DFT results

Cd₂HgZnSe₃S in Pmm2, #25, +2.4% (001) biaxial strain by PBEsol (remark: without LO-TO splitting) => highest zone-center phonon 264 cm⁻¹
In₃GaP₂As₂ in Amm2, #38, under +1.12% shear between [100] and [010] by GW (G0W0@HSE06) => theoretical band gap 1.0 eV